Simulation summary

## ordered Hf0.5Zr0.5O2 in Pc, Co_{Hf}, polar orthorhombic phase, Hf and Zr in alternate (001) planes, charge -2, spin 3/2, about C1 symmetry, nucleus: Zr with 7 O at 1.98 to 2.29 Å, 3.6 Å from the atom with the most spin
r2SCAN on HSE06 geometries results
remark: not checked against measurements; the sign means little, as η is near 1
quadrupole coupling eQVzz/h of ⁹¹Zr: -27.7 MHz

## monoclinic ZrO2, Hf_{Zr}-Al_{Zr}, charge 0, spin 1/2, about C1 symmetry, nucleus: Zr with 7 O at 2.05 to 2.32 Å, 2.32 Å from the atom with the most spin
r2SCAN on HSE06 geometries results
remark: a lower, rearranged state exists
quadrupole coupling eQVzz/h of ⁹¹Zr: -36.7 MHz
net spin on the atom (in its Voronoi cell): -0.012 electrons

## tetragonal ZrSiO4 in I4_1/amd, H_{i}-H_{i}, charge +1, spin 1/2, about C1 symmetry, nucleus: Zr with 8 O at 2.16 to 2.49 Å, with the most spin
DD-PBE0 on HSE06 geometries results
remark: not checked against measurements; this charge is never the stable one
quadrupole coupling eQVzz/h of ⁹¹Zr: -57.3 MHz